At the r2SCAN on HSE06 geometries level, Vac_Mg-Na_Mg in magnesium monoxide (charge 0, spin 3/2, about Cs symmetry, nucleus: O with 6 Mg at 2.07 to 2.14 Å, 5.83 Å from the atom with the most spin) shows an eQV_zz/h at the ¹⁷O nucleus of -0.82 MHz and a net unpaired spin inside the atomic Voronoi polyhedron of 0.041 electrons. At the r2SCAN on HSE06 geometries level, Ge on Al's site next to La on Al's site in α-Al2O3 (space group R-3c) (charge 0, spin 1/2, about C1 symmetry, nucleus: O with 2 Al at 1.81 to 1.94 Å, 1 Ge at 1.98 Å and 1 La at 2.15 Å, 1.98 Å from the atom with the most spin) (remark: this charge is never the stable one) shows an eQV_zz/h at the ¹⁷O nucleus of 4.43 MHz and a net unpaired spin inside the atomic Voronoi polyhedron of 0.061 electrons. At the r2SCAN on HSE06 geometries level, Vac_O-Nb_Zr in m-zirconium oxide (charge 0, spin 1/2, on the O site with 4 Zr at a mean 2.21 Å, about C1 symmetry, nucleus: O with 1 Nb at 2.17 Å and 3 Zr at 2.19 to 2.22 Å, 2.17 Å from the atom with the most spin) shows an eQV_zz/h at the ¹⁷O nucleus of 1.07 MHz and a net unpaired spin inside the atomic Voronoi polyhedron of 0.027 electrons. At the PBEsol on HSE06 geometries level, the Fe_Hf defect in hafnium(IV) silicate (space group I4_1/amd) (charge -2, spin 2, about D2d symmetry, nucleus: O with 1 Si at 1.60 Å, 1 Hf at 2.15 Å and 1 Fe at 2.16 Å, 2.16 Å from the atom with the most spin, mean of 4 alike) (remark: the sign means little, as η is near 1) shows an eQV_zz/h at the ¹⁷O nucleus of -2.47 MHz. According to r2SCAN on HSE06 geometries, Tc on Hf's site in monoclinic HfO2 (space group P21/c) (charge +1, spin 1, about C1 symmetry, nucleus: O with 1 Tc at 1.99 Å and 2 Hf at 2.09 Å, 1.99 Å from the atom with the most spin) has an eQV_zz/h at the ¹⁷O nucleus of -3.99 MHz and a net unpaired spin inside the atomic Voronoi polyhedron of 0.039 electrons. At the PBEsol on HSE06 geometries level, Cu on Zn's site next to In on Zn's site in wurtzite ZnO (space group P63mc) (charge +1, spin 1/2, about C1 symmetry, nucleus: O with 2 Zn at 1.99 Å, 1 In at 2.03 Å and 1 Cu at 2.14 Å, 2.14 Å from the atom with the most spin) shows an eQV_zz/h at the ¹⁷O nucleus of -2.04 MHz and a net unpaired spin inside the atomic Voronoi polyhedron of 0.011 electrons. According to r2SCAN on HSE06 geometries, Sn_Si-As_Si in low quartz (silicon(IV) oxide) (charge 0, spin 1/2, about C1 symmetry, nucleus: O with 1 Si at 1.63 Å and 1 As at 1.83 Å, 1.83 Å from the atom with the most spin) (remark: this charge is never the stable one) has an eQV_zz/h at the ¹⁷O nucleus of -5.94 MHz and a net unpaired spin inside the atomic Voronoi polyhedron of 0.221 electrons. At the PBEsol on HSE06 geometries level, the Tc_Ti defect in rutile titanium(IV) oxide (space group P4_2/mnm) (charge 0, spin 3/2, about D2h symmetry, nucleus: O with 2 Ti at 1.94 to 1.96 Å and 1 Tc at 1.99 Å, 1.99 Å from the atom with the most spin, mean of 4 alike) (remark: the sign means little, as η is near 1) shows an eQV_zz/h at the ¹⁷O nucleus of -2.34 MHz.